First-principles data

compound & symmetry & case & method & remark & bulk modulus K [GPa] \\
\hline
Ga3BP4 & I-42m & I-42m order & GFN1-xTB (tight binding) & - & 81 \\
Pb$_6$Se$_5$ & No. 12 & - & MACE-MPA-0 (machine-learned potential) & - & 28 \\
PbGe$_3$SSe$_3$ & No. 8 & - & PET-OMat-S (machine-learned potential) & - & 31 \\
Ga3AlSe2S2 & P3m1 & - & SevenNet-l3i5+D3(BJ) (machine-learned potential) & - & 33 \\
MgMn$_2$SSe$_2$ & No. 44 & at the lattice parameters of MgZn$_2$SSe$_2$ & r2SCAN & - & 79 \\
Hf$_2$PtNiGe$_2$ & No. 160 & - & r2SCAN & - & 161 \\
Li$_2$CaMgCl$_6$ & No. 146 & - & SevenNet-l3i5 (machine-learned potential) & - & 31 \\
YGaH6 & Fm-3m & - & r2SCAN & - & 47 \\
Cu$_7$Ag & No. 225 & at the lattice parameters of Pd$_7$Ag & LDA+SOC & - & 47 \\
W$_4$Cr$_9$ & No. 166 & - & MACE-MPA-0 (machine-learned potential) & - & 195 \\
Nb$_2$C (diniobium carbide) & No. 164 & - & r2SCAN & - & 234 \\
La$_2$PdNiBi$_2$ & No. 187 & - & PBEsol & - & 79 \\
NbFe$_2$ & No. 227 & - & PBEsol & - & 209 \\
Fe2Ir5Si & Pbam & - & r2SCAN & not the ground state & 286 \\
NaCdCl$_3$ & No. 148 & - & PBEsol & - & 29 \\
CaNi$_2$GeSi & No. 129 & at the lattice parameters of CaPt$_2$GeSi & PBEsol & - & 50 \\